InGaZnO$_4$ in the amorphous state, Zn atom (bonded to 5 O; to 4 O without the defect; 3.93 Å from the defect) at interstitial H (charge -1; as a hydroxyl; nearest metals Ga at 2.2 Å, Zn at 2.3 Å, Ga at 2.7 Å, Ga at 2.7 Å and In at 3.0 Å) by LAK on r2SCAN geometries (remark: such values missed their lab check; a learned potential made the glass; metals trap two of the electrons, and in HSE06 such forms are almost never as stable as charge +1) => ⁶⁷Zn quadrupole coupling constant (C_Q) 28.1 MHz